First-principles data

| formula | system | theory | remark | isotropic hyperfine parameter a for In-115 [MHz] | principal hyperfine parameter A_ii of ¹¹⁵In (smallest in magnitude) [MHz] | ¹¹⁵In hyperfine coupling tensor principal component (intermediate in magnitude) [MHz] | ¹¹⁵In hyperfine coupling tensor principal component (largest in magnitude) [MHz] |
|---|---|---|---|---|---|---|---|
| InGaZnO4 (amorphous) | In atom (neighbours O at 2.10, 2.11, 2.13, 2.17 and 2.21 Å; nearest metal Zn at 3.16 Å; 5.15 Å from the defect) at an O vacancy holding one H (charge 0; as H on metal; the missing O was bonded to 1 In, 1 Ga and 1 Zn; nearest metals In at 1.9 Å, Zn at 2.0 Å, Ga at 2.3 Å, In at 2.8 Å and In at 3.5 Å) | HSE06 on r²SCAN geometries | not checked against measurements; a learned potential made the glass; it may ionize in a larger cell; this method's Ga and In couplings were 30 to 70% too small in two measured radicals; the isotropic part lacks core polarization; this form is never the stable one in HSE06 | 157 | 155 | 155 | 161 |